compound & space group & theory & mixing energy relative to NaAgIn$_2$Te$_4$ and NaAgGa$_2$Te$_4$ in the I$\bar{4}$2m structure [meV per atom] \\
\hline
NaAgInGaTe4 & I-4 & LDA & -2.023 \\